{"formula": "otherwise H-covered Si(001)-2×1", "case": "reaction BH2* + H* → BH* + H2(g) (elimination from an adsorbed fragment; the group's H leaves with the other site's H) at the two atoms of one dimer (Si-BH2 and Si-H), 2.36 nm² cell", "xc": "HSE06-D3(BJ)//r²SCAN+rVV10", "remark": "not checked against measurements", "forward reaction barrier, Ea,fwd [eV]": 2.77}
{"formula": "α-cristobalite SiO2(101) surface with a single-silanol density of 4.9 nm⁻²", "case": "reaction O-AlEt2* → O-AlHEt* + CH2=CH2 (β-hydride elimination; following O-H* + AlEt3 → O-AlEt2* + C2H6; the grafted Al is bonded to one O and one OH of the surface), slab model with a 1.63 nm² lateral cell", "xc": "RPBE//r²SCAN+rVV10", "remark": "not checked against measurements", "forward reaction barrier, Ea,fwd [eV]": 1.67, "reverse activation energy from the adsorbed products [eV]": 0.48}